We ran r2SCAN+rVV10 on body-centered cubic Sr and found that its compression modulus is 11 GPa. In experiments on Sr (fcc, Fm-3m), the bulk modulus is 11.61 GPa (298 K, annealed).